{"formula": "bare (111)-oriented iridium surface", "case": "surface Ir atom (bonded to 9 Ir, and to Cl and Mo of the adsorbate; 0.1 Å above the adsorbate-free surface's top heavy atom) beside the adsorbed product of the step MoCl5 → MoCl4* + Cl*, adsorbate coverage of 0.98 per nm²", "xc": "r2SCAN on r2SCAN+rVV10 geometries", "remark": "the product may have lower forms", "ground-state QTAIM charge of Ir [e]": -0.01, "Bader charge on Ir in the core-hole state, including the charge of the hole [e]": -0.15}
{"formula": "nickel monosilicide", "sg": "Pnma", "case": "iridium-on-nickel substitution (Ir_{Ni})", "xc": "r²SCAN", "Bader charge on Ir [e]": -1.93, "Ir magnetic moment [μB]": 0, "trace of the relaxation volume tensor [Å³]": 5.8, "closest Ir-Si contact [angstrom]": 2.34, "closest Ir-Ni contact [angstrom]": 2.66}
{"formula": "Ir atom dissolved interstitially in amorphous Zr2Al2O7", "case": "charge +2 e, most stable site in each amorphous cell, cell-averaged", "xc": "r²SCAN", "remark": "a learned potential made the glass", "Bader charge of Ir [e]": 0.93, "total spin moment of the cell [μB]": 1}
{"formula": "TiC", "sg": "Fm-3m", "case": "added Ir atom, having taken the site of one C, which it pushed off", "xc": "r²SCAN", "Bader charge on Ir [e]": -0.66, "Ir magnetic moment [μB]": 0, "trace of the relaxation volume tensor [Å³]": 22.3, "closest Ir-C contact [angstrom]": 2.03, "closest Ir-Ti contact [angstrom]": 2.28}
{"formula": "niobium(III) nitride", "sg": "P-6m2", "case": "iridium diffusing by the vacancy mechanism, N-site substitutional–vacancy pair, vacancy also on the N site", "xc": "r²SCAN", "Bader charge on Ir at the saddle point [e]": -1.62, "local magnetic moment on Ir in the transition state [μB]": 0, "transition-state relaxation volume [Å³]": 19.4, "closest Ir-N contact in the saddle-point configuration [angstrom]": 2.26, "closest Ir-Nb contact in the saddle-point configuration [angstrom]": 2.31}
{"formula": "excess Ir atom dissolved in porous OSG (SiCOH) at two methyl groups per three Si", "case": "q = 0 e, averaged over the simulation cells", "xc": "r²SCAN", "remark": "the glass is a bond-switching model; a saddle is unconfirmed", "q_Bader(Ir) at the migration saddle [e]": -0.17, "total spin moment at the transition state (TS) of the hop [μB]": 1, "shortest interatomic distance to Ir at the migration transition state [angstrom]": 1.55, "strain energy of the glass at the transition state of migration [eV]": 6.91}
{"formula": "Ir atom dissolved interstitially in amorphous WO3", "case": "charge +2 e, most stable site in each amorphous cell, cell-averaged", "xc": "r²SCAN", "remark": "a learned potential made the glass; charge or spin leaves the guest in some cells", "Bader charge of Ir [e]": 1.50, "total spin moment of the cell [μB]": 1}